DFT results

crystal, symmetry, case, functional, net spin moment change of the simulation cell after inserting one neon atom [μ_B]
orthorhombic RuSi₂, Cmce, Ne at an interstitial site, DFT-r2SCAN, 0.00
tetragonal ordered FeGe₀.₅Si₀.₅, P4/mmm, Ne at an interstitial site, DFT-r2SCAN, 1.91